Computed values

Compound & Symmetry & Case & Method & Surface energy γ [J m-2] \\
\hline
tetragonal LiZn$_2$InTe$_4$ & I$\bar{4}$2m & (110) surface & r2SCAN meta-GGA & 0.32 \\
wakefieldite (YVO$_4$) & - & (100) surface & r2SCAN meta-GGA & 0.64 \\